Simulation summary

DFT (r2SCAN) gives germanium replacing silicon at the carbon-core 90° Shockley partial basal dislocation in SiC (carborundum) in P6_3mc (4H polytype, Burgers vector 1/3⟨1-100⟩, line along ⟨11-20⟩, glide plane (0001), core structure: glide set, with the single-period reconstruction, one defect per 12.3 Å of line) a nearest-neighbor distance of Ge at the dislocation core, charge state 0 of 1.95 angstrom, a net atomic charge of Ge at the dislocation core from Löwdin population analysis, charge state 0 of 0.87 e, a distance of the lowest-energy site from the dislocation core centre, charge state 0 of 3.1 angstrom and an excess Voronoi volume, in the undecorated dislocation core, of the lowest-energy site for defect charge 0 of 6.3 %.